Computed values

GGA-PBEsol gives a (100) slab of NaBeP (P4/nmm) (thickness t = 9.4 Å) an ionisation energy of 3.70 eV.
TM gives a neutral W vacancy in Nb4WC2N3 (P-6m2) (40-atom cell) a density of states within about 0.4 eV of the Fermi energy of 0.462 states/eV per atom.
r²SCAN+SOC gives a (100) slab of Hf2IrSi2 (P4/mbm) (thickness t = 9.3 Å) (remark: doubtful: it includes the strain energy of another functional's geometry) a surface energy of 2.15 J/m².
GGA-PBEsol gives a neutral zirconium monovacancy (13-fold site) in Zr4Zn2In5 (P2/m) (periodic cell with 33 atoms) a density of states within about 0.4 eV of the Fermi energy of 0.547 states/eV per atom.